{"compound": "C3H14AgClN6OS3", "space_group": "P-1", "method": "r²SCAN+rVV10", "effective mass m_n* for electrons 14° away from the a axis [m₀]": 2.4, "electron effective mass in a direction tilted 11 degrees from the perpendicular to the ab plane [m₀]": 4.7, "electron m* at 14° relative to [110] [m₀]": 7.4}
{"compound": "Sr2BiRhO6", "space_group": "C2/m", "method": "r2SCAN meta-GGA", "average QTAIM atomic volume of Sr [Å³]": 16.1, "average QTAIM atomic volume of Bi [Å³]": 13.0, "average QTAIM atomic volume of Rh [Å³]": 11.6, "average QTAIM atomic volume of O [Å³]": 13.0}
{"compound": "Mn2Pd4Cu3", "space_group": "C2/m", "method": "r2SCAN meta-GGA", "average Bader charge of Mn [e]": 0.89, "average Bader charge of Pd [e]": -0.49, "average Bader charge of Cu [e]": 0.06}
{"compound": "PtAuGa", "space_group": "Imm2", "method": "r2SCAN meta-GGA", "ε_2 at 3 eV excluding the intraband (Drude) term": 11, "ε_2 at 5 eV excluding the intraband (Drude) term": 6.6}
{"compound": "La2Ni2Pd", "space_group": "P4/mbm", "method": "r2SCAN meta-GGA", "ε′(633 nm)": -1.4, "absorptive part ε_2 of the complex permittivity for 633 nm light": 21}
{"compound": "MnGe2Te2F2", "space_group": "P-4m2", "method": "r2SCAN meta-GGA", "formation energy from the elements [eV/atom]": -0.8}
{"compound": "NbMnPd2", "space_group": "P4/mmm", "method": "r2SCAN meta-GGA", "11 component of the elastic stiffness tensor in Voigt notation [GPa]": 212, "12 component of the elastic stiffness tensor in Voigt notation [GPa]": 126, "13 component of the elastic stiffness tensor in Voigt notation [GPa]": 130, "33 component of the elastic stiffness tensor in Voigt notation [GPa]": 289, "44 component of the elastic stiffness tensor in Voigt notation [GPa]": 107, "66 component of the elastic stiffness tensor in Voigt notation [GPa]": 112}
{"compound": "Y3Mg3PtCuAg", "space_group": "P-6", "method": "r2SCAN meta-GGA", "optical absorption per unit volume of a small spherical particle in water between 400 and 700 nm [μm²/μm³]": 25, "optical absorption per unit volume of a small spherical particle in water between 700 and 1350 nm [μm²/μm³]": 5.3}
{"compound": "BaAgFeF7", "space_group": "Cc", "method": "r²SCAN+U", "mean Ag spin moment together with the spin it induces in its surroundings [μ_B]": 1, "mean Fe spin moment together with the spin it induces in its surroundings [μ_B]": 5}
{"compound": "CaAgP", "space_group": "F-43m", "method": "r2SCAN meta-GGA", "E_hull [meV per atom]": 98, "cohesive energy of the solid [eV/atom]": 3.56, "mass density [g cm⁻³]": 4.43}
{"compound": "Y2Mn12GaGe11", "space_group": "P6mm", "method": "r2SCAN meta-GGA", "average Bader charge of Y [e]": 1.63, "average Bader charge of Mn [e]": 0.25, "average Bader charge of Ga [e]": -0.11, "average Bader charge of Ge [e]": -0.56}
{"compound": "Sc4PdPt2Au", "space_group": "R-3m", "method": "r2SCAN meta-GGA", "g(E_F) [per eV per atom]": 0.55}
{"compound": "CaMn2As2", "space_group": "I4/mmm", "method": "r2SCAN meta-GGA", "remark": "elastically unstable", "11 component of the elastic stiffness tensor in Voigt notation [GPa]": 114, "12 component of the elastic stiffness tensor in Voigt notation [GPa]": 23.5, "13 component of the elastic stiffness tensor in Voigt notation [GPa]": 29.0, "33 component of the elastic stiffness tensor in Voigt notation [GPa]": 80.1, "44 component of the elastic stiffness tensor in Voigt notation [GPa]": -7.6, "66 component of the elastic stiffness tensor in Voigt notation [GPa]": 28.9}
{"compound": "Mg3ZnGa3Ge2", "space_group": "P-62m", "method": "r2SCAN meta-GGA", "unscreened plasma frequency [eV]": 5.49, "Fermi-surface rms average of v_F [×10⁵ m/s]": 8.34, "ρλ [×10⁻¹⁶ Ω m²]": 14.4, "minimum unscreened plasma frequency [eV]": 5.38, "ω_p,max [eV]": 5.71, "ρλ along the most favorable axis [×10⁻¹⁶ Ω m²]": 13.6}
{"compound": "FeWO4", "space_group": "Pbcn", "method": "r²SCAN+U", "formation energy from the elements [eV/atom]": -2.0, "experimental value": "FeWO4 (P2/c): formation enthalpy = -1155 kJ/mol (298 K)"}
{"compound": "BaYb2O4", "space_group": "Pnma", "method": "r2SCAN meta-GGA", "electron effective mass along the b axis [m₀]": 19}
{"compound": "C2H9N4O4P", "space_group": "Cc", "method": "r²SCAN+rVV10", "theoretical E_gap [eV]": 5.4}
{"compound": "Ho2Mo3Si4", "space_group": "P2_1/c", "method": "r2SCAN meta-GGA", "remark": "metallic, and in good metals electrons carry most of the heat", "bulk/shear modulus ratio": 1.57, "longitudinal acoustic velocity [km s⁻¹]": 6.19, "transverse speed of sound [km s⁻¹]": 3.63, "mean acoustic wave velocity [km s⁻¹]": 4.03, "Debye temperature (Θ_D) [K]": 470, "glass limit of κ_lat [W/mK]": 1.2}
{"compound": "NaCm(SeO4)2", "space_group": "P-1", "method": "r2SCAN meta-GGA", "conduction-band effective mass [m₀]": 0.55}
{"compound": "Th4PdPt3", "space_group": "Pmm2", "method": "r2SCAN meta-GGA", "cell volume per atom [Å3/atom]": 25}
{"compound": "BiSc3S6", "space_group": "P2_1/m", "method": "r2SCAN meta-GGA", "bulk modulus B [GPa]": 74}
{"compound": "Na2SrHgSb2", "space_group": "Pmc2_1", "method": "r²SCAN+rVV10", "average QTAIM atomic volume of Na [Å³]": 11.0, "average QTAIM atomic volume of Sr [Å³]": 20.6, "average QTAIM atomic volume of Hg [Å³]": 30.8, "average QTAIM atomic volume of Sb [Å³]": 50.2}
{"compound": "Cd2SbAt", "space_group": "I-42d", "method": "HSE06 hybrid DFT", "theoretical smallest valence-to-conduction band separation at the same k-point [eV]": 1.03, "theoretical band gap including spin-orbit coupling [eV]": 0.53, "theoretical smallest same-k valence-to-conduction gap with SOC [eV]": 0.53}
{"compound": "Ca2Sn2S5", "space_group": "Cmc2_1", "system": "119Sn Mössbauer spectroscopy", "method": "r²SCAN+rVV10", "mean IS (vs. CaSnO3 or SnO2) [mm/s]": 2.41}
{"compound": "C4H10Co2Cs2O12P4", "space_group": "P21/c", "method": "r²SCAN+rVV10", "magnetic moment [μ_B/atom]": 0.0}
{"compound": "EuCu2Ga3", "space_group": "P6/mmm", "method": "r2SCAN meta-GGA", "average Bader charge of Eu [e]": 1.30, "average Bader charge of Cu [e]": -0.33, "average Bader charge of Ga [e]": -0.22}
{"compound": "C26H34N2O4S4", "space_group": "P-1", "method": "r²SCAN+rVV10", "principal component of the electric field gradient at the nitrogen site [×10²¹ V/m²]": -9.70, "η of the EFG at N": 0.04, "N quadrupolar coupling magnitude [MHz]": 4.79, "max. NQR freq. (N) [MHz]": 3.64}
{"compound": "MgHfIr4Zn2", "space_group": "P4/mmm", "method": "r2SCAN meta-GGA", "11 component of the elastic stiffness tensor in Voigt notation [GPa]": 345, "12 component of the elastic stiffness tensor in Voigt notation [GPa]": 114, "13 component of the elastic stiffness tensor in Voigt notation [GPa]": 168, "33 component of the elastic stiffness tensor in Voigt notation [GPa]": 296, "44 component of the elastic stiffness tensor in Voigt notation [GPa]": 117, "66 component of the elastic stiffness tensor in Voigt notation [GPa]": 66.0}
{"compound": "CsAg2CeCl6", "space_group": "R-3", "method": "r²SCAN+U", "electron occupation of the 5p subshell per cesium atom": 6.0, "centre of gravity of the occupied Cs 5p states with respect to the top of the valence band [eV]": -7.93, "electron occupation of the 4d subshell per silver atom": 9.9, "centre of gravity of the occupied Ag 4d states with respect to the top of the valence band [eV]": -2.28, "electron occupation of the 5d subshell per cerium atom": 1.5, "electron occupation of the 4f subshell per cerium atom": 1.2}
{"compound": "LaScSn6", "space_group": "P4/mmm", "method": "r2SCAN meta-GGA", "cell volume per atom [Å3/atom]": 26}
{"compound": "La6CoNiIn2", "space_group": "P-1", "method": "r2SCAN meta-GGA", "formation energy from the elements [eV/atom]": -0.3}
{"compound": "rruffite (Ca2Cu(AsO4)2·2H2O)", "method": "r²SCAN+U", "magnetic moment [μ_B/atom]": 0.1}